DFT results

F4 K1 O1 Os1 in C2/m, #12 by r²SCAN shifted to the HSE06 gap => long-wavelength refractive index 2.24, high-frequency relative permittivity 5.02, n(589 nm) 2.75, static electronic birefringence 1.466, optical anisotropy Δn (589 nm) 2.485, optical absorption edge at 1 μm⁻¹ (direct transitions only) 2.58 eV